rev-vdW-DF2 predicts that MoReS₂Te₂ (No. 8) has a heat of formation of -0.3 eV/atom. optB86b-vdW predicts that a sheet of InTe (two layers, parallel, Te over Te) has an ionization potential (IP) of 5.3 eV. PET-MAD-S 1.6+D3(BJ) (machine-learned potential) predicts that Ge2S3Se (P3m1) has a bulk elastic modulus of 41 GPa. PBE+D3(BJ) gives a sheet of NbS2 a heat of formation of -1.0 eV/atom.